Simulation summary

| Formula | Symmetry | Case | Functional | Remark | Result |
|---|---|---|---|---|---|
| palladium nickel boride (PdNi2B) | Cmcm | Cl atom occupying a B lattice site (ClB), 1 of 6 replaced | r2SCAN+SOC | doubtful: it includes the strain energy of another functional's geometry | energy of substitution 2.88 eV |
| ScPdP | P-62m | (10-10) surface, 22.6 Å film | r2SCAN meta-GGA | - | density of states within about 0.2 eV of the Fermi energy 0.363 states/eV per atom |
| Y4Zn3Sn | R-3m | (10-10) surface, 5.8 Å film | DFT (PBEsol) | - | surface energy per unit area 1.27 J/m^2 |
| gold silver germanide (Au6Ag5Ge) | Immm | (001) surface plane, 18.3 Å slab | r2SCAN meta-GGA | - | computed energy gap 0.00 eV |